Computed values

AuVCl6 (P-1)
functional: r²SCAN+U+rVV10
remark: the magnetic order is undecided
largest local moment: 1.75 μ_B
volume magnetization μ_0M: 0.11 T
magnetic energy difference ΔE = E_other − E_FM (lowest-energy other order): 0.0 meV per magnetic atom

AlZrMoS5 (Cm)
functional: r²SCAN+rVV10
atomic volume: 19.9 Å³ per atom

CrNbO5 (C2)
functional: r²SCAN+U+rVV10
atomic volume: 12.2 Å³ per atom

Sc5C3As (Pnnm)
functional: r2SCAN
remark: the magnetic order is undecided
largest local moment: 0.17 μ_B
volume magnetization μ_0M: 0.03 T
abs((N_↑ − N_↓)/(N_↑ + N_↓)) at E_F: 31 %

La2FeSi4 (Amm2)
functional: r2SCAN
theoretical E_g: 0.00 eV

HfRu2Se6 (Pnnm)
functional: r²SCAN+rVV10
atomic volume: 20.8 Å³ per atom

GeIr2O5 (Cc)
functional: r2SCAN
atomic volume: 10.6 Å³ per atom

Ni3(PO4)2 (R-3m), species: O2, start: crystal
functional: r²SCANh
remark: the crystal is unstable
reaction energy for O2 evolution: 5.74 eV per molecule

MnFeRuO6 (P312)
functional: r²SCAN+U
total magnetic moment per atom: 0.11 Bohr magnetons per atom

grattarolaite (Fe3O3(PO4)) (R3m)
functional: r²SCAN+U
net magnetization per magnetic atom after relaxation of the spin directions: 0.00 μ_B

Sc2FeRh (Fm-3m)
functional: r2SCAN
shear elastic modulus: 50 GPa
modulus of elasticity: 130 GPa

divanadium carbide (V2C) (Pnnm)
functional: r2SCAN
theoretical E_g: 0.00 eV
measured: VC0.5 (alloy, orthorhombic, Pbcn): band gap 0 eV (a metal, no gap)

NiGeO2 (P1)
functional: r²SCAN+U
atomic volume: 12.6 Å³ per atom

Ni4Pd3Cu (P4mm)
functional: r2SCAN
largest local moment: 0.92 μ_B
volume magnetization μ_0M: 0.44 T
abs((N_↑ − N_↓)/(N_↑ + N_↓)) at E_F: 63 %
magnetic energy difference ΔE = E_other − E_FM (lowest-energy other order): 8 meV per magnetic atom

CoF3 (C2/m)
functional: HSE06
largest local moment: 3.17 μ_B
volume magnetization μ_0M: 0.00 T
magnetic energy difference ΔE = E_other − E_FM (lowest-energy other order): -150 meV per magnetic atom
measured: CoF3 (rhombohedral VF3 type, R-3c): ordered moment 4.4 μB (for Co, neutron diffraction)

B2SeS2 (I-4)
functional: r²SCAN+rVV10
ΔE_f: -0.40 eV per atom

Mn2Sc2Se5 (Cm)
functional: r²SCAN+rVV10
atomic volume: 21.9 Å³ per atom

molybdenum(IV) oxybromide (MoOBr2) (Immm)
functional: r²SCAN+rVV10
density: 5.10 g/cm³
energy relative to competing phases: 41 meV/atom
E_coh: 4.16 eV per atom
N(E_F): 0.11 per eV per atom

Cu9Si12CO32F6 (P-1)
functional: r²SCAN+U+rVV10
ΔE_f: -2.36 eV per atom

FeCo3Ni3B3 (P63mc), (0001) surface
functional: PBEsol
surface formation energy: 2.79 J/m²

Li4Cr3Nb2V3O16 (Cm)
functional: r²SCAN+U
remark: not an altermagnet
current spin polarization along the optimal direction: 0.00 %
max. AM spin splitting: 0.00 eV
average altermagnetic spin splitting: 0.000 eV

Ti2SiC (P63/mmc)
functional: r2SCAN
atomic volume: 12.9 Å³ per atom

nickel monophosphide (NiP) (Pbca)
functional: r²SCAN+rVV10
total magnetic moment per atom: 0.00 Bohr magnetons per atom

ZrN2O5 (P-1)
functional: r²SCAN+rVV10
atomic volume: 14.0 Å³ per atom